1. BaZnIn [#12], (010) surface, d_slab = 5.0 Å: DFT-PBEsol electron work function 2.72 eV
2. LuAu4 [#87], (101) surface, d_slab = 10.5 Å: BEEF-vdW (remark: doubtful: it includes the strain energy of another functional's geometry) E_surf 1.10 J/m^2
3. Mg4Pt2Ag [#166]: r2SCAN+SOC (remark: doubtful: it includes the strain energy of another functional's geometry) formation energy from the elements -0.62 eV per atom
4. Hf4Co7Ge6 [#229], vanadium-on-Co substitution (6-fold site), 1/14 substitution: DFT (LDA) average DOS within approximately ±0.4 eV of the Fermi level 0.528 states/eV per atom